Simulation summary

Crystal, Space group, Theory, Remark, Ta2MoAl8Ni–Ti2MoAl8Ni mixing energy (P3m1 endmembers as reference) [meV atom⁻¹]
Al8 Mo1 Ni1 Ta1 Ti1, "P3m1, #156", LDA, doubtful: it includes the strain energy of another functional's geometry, -6.412